| Formula | Symmetry | Case | Theory | Remark | Result | measured |
|---|---|---|---|---|---|---|
| 3C-gallium phosphide | - | - | r²SCAN | - | density ρ 4.13 g/cc; signed distance to the hull of all other phases (positive above) -459 meV atom⁻¹; atomization energy per atom 3.64 eV/atom | density 4.14 g/cm³ (zincblende, 300 K), cohesive energy 163 kcal/mol |
| SiS2 (silicon disulfide) | P4_2/nmc | wavelength: 248, thickness: 2000, diameter: 50, bias: 3, gap: HSE06, bands: semilocal, shift: 0.6 | a photodiode's simulation (drift-diffusion from r2SCAN and HSE06, with an input set by hand) | with an input set by hand | photodiode 3 dB bandwidth 4.40 GHz; photodiode quantum efficiency (QE) at 248 nm 80 %; product of 3 dB bandwidth and QE 3.52 GHz; saturation current density J_sat 575.7 A/cm² | - |
| MgCN2 (magnesium cyanamide) | R-3m | - | r2SCAN+rVV10 | - | density ρ 2.48 g/cc; atomization energy per atom 5.57 eV/atom | - |
| H1 Mn1 Na1 Te1 | P-6m2 | - | r2SCAN+rVV10 | - | net spin moment 0.0 μB/atom | - |
| RbTlS2 | I4/mcm | - | r²SCAN | - | net spin moment 0.0 μB/atom | - |
| B8 O2 Sc5 Ti1(001) slab | P2/m | - | r²SCAN | - | electron work function 4.2 eV | - |
| Li3 Sb1 Se3 | Pna2_1 | - | r2SCAN+rVV10 | - | shear modulus G 14 GPa; elastic modulus (E) 35 GPa | - |
| As1 O13 Pb4 Sn2 Ta1 | Pmn2_1 | - | r²SCAN | - | shear modulus G 77 GPa; elastic modulus (E) 195 GPa | - |
| Ga4SnO8 | C2/m | - | r2SCAN's bands fitted to HSE06's (with spin-orbit coupling) | - | HSE06+SOC band gap of the bands used 4.04 eV | - |
| half-Heusler HfCoSb | F-43m | - | optB86b-vdW | - | density ρ 10.90 g/cc; signed distance to the hull of all other phases (positive above) -252 meV atom⁻¹ | - |
| Cr1 Ir1 Mg1 S4 | Imma | - | r²SCAN | - | V/N 19 Å³/atom | - |
| Fe3 Sn2 Zn1 | P6/mmm | - | r²SCAN | - | bulk modulus 104 GPa | - |
| Ca1 La2 Se4(213) slab | I-42d | - | r²SCAN | - | γ_surf 0.6 J m⁻² | - |
| Ge4 Ir4 Nb1 Ta2 V1 | I-42m | - | r²SCAN | - | density ρ 12.40 g/cc; signed distance to the hull of all other phases (positive above) 8 meV atom⁻¹; atomization energy per atom 6.58 eV/atom | - |
| Hf4 N5(100) slab | I4/m | - | r²SCAN | - | electron work function 2.2 eV | - |
| Mg4 Pb3 Tl1 | Im-3m | - | r2SCAN, from the optical spectrum | - | free-carrier plasma energy 7.64 eV | - |